According to r2SCAN meta-GGA, Co2Ti3Si4 [C2/m] has an atomic volume of 14 Å³ per atom.